| compound | symmetry | method | ω_LO,max [1/cm] |
|---|---|---|---|
| SnAg₂BaSe₂S₂ | C2 | r2SCAN and r2SCAN+rVV10 | 365 |
| NaBaFe2F9 | P21/c | r2SCAN+U and HSE06 | 602 |
| Cs2GeF6 | Fm-3m | r²SCAN | 618 |
| CaAg2ZrF8 | I-4 | r²SCAN | 511 |
| LaPN₂ | C2/c | r²SCAN | 1089 |
| MoMgF₆ | R-3 | r2SCAN+U and HSE06 | 692 |
| AlTaP₂O₁₂S | Cc | r²SCAN | 1362 |
| AlCs₃Ge₂O₇ | C2/c | r²SCAN | 911 |